- Pd-Sn compound Pd₅Sn (No. 12), (010) plane strained biaxially by -3%: r²SCAN maximum first-shell Pd–neighbour separation r_max 2.864 Å, strain component in the direction normal to (010) 4.122 %
- ordered ZrZnAl₀.₅In₁.₅ (No. 69): r²SCAN ρ_calc 7.404 g cm⁻³, average distance from each atom to its closest neighbor 2.992 Å, unit-cell edge length a 8.459 Å, unit-cell edge length b 8.464 Å, cell length c 8.579 Å, average distance from Al to its 12 nearest neighbors 3.005 Å
- Zn₄BeSe₃Te₂ (No. 44): optB88-vdW+U calculated lowest direct band-gap energy E_dir 1.411 eV
- Ti-Ru-Bi compound Ti₂Ru₃Bi₂ (No. 160), in the unit cell of Ti₂Ru₃Sb₂: r²SCAN (remark: without LO-TO splitting) highest optical phonon frequency at Γ 270 1/cm
- In2Al5Sb7 (R3m), on the lattice of In2Ga5Sb7: MACE-MPA-0 (machine-learned potential) (remark: without LO-TO splitting) highest optical phonon frequency at Γ 285 1/cm
- ZnCaPH (No. 166): HSE06 calculated energy band gap 1.44 eV
- ScInW2O8 (P-3m1): DD-r2SCANH (remark: doubtful: the result may owe much to the strain of another method's geometry) calculated lowest direct band-gap energy E_dir 6.076 eV
- Mg-Ta-Ir compound MgTaIr₂ (No. 123): PET-OMAD-S (machine-learned potential) Hill shear modulus 85.34 GPa, Young's modulus (Voigt–Reuss–Hill average) 219.8 GPa, c11 295.4 GPa, c12 114.2 GPa, c13 132.7 GPa, c33 214.0 GPa